Task: estimate the LAK on r2SCAN geometries result for a Zn atom (bonded to 4 O at 1.89 to 2.11 Å) in a-In–Ga–Zn–O with cation ratio In:Ga:Zn = 1:3:2 (non-defective cell, melt-quench realization 8) (remark: such values missed their lab check; a learned potential made the glass).
Answer: C_Q (e²qQ/h) of ⁶⁷Zn -23.0 MHz